Computed values

| compound | space group | theory | formation enthalpy [eV/atom] |
|---|---|---|---|
| AgBi2Cu3O7 | P2/m | r²SCAN | -0.81 |
| Be4HgTeSe3 | Cm, No. 8 | r²SCAN | -0.65 |
| HfScN2 | I4_1/amd, No. 141 | r²SCAN | -2.13 |
| CuRhMg4 | P4/nbm, No. 125 | revTPSS | -0.20 |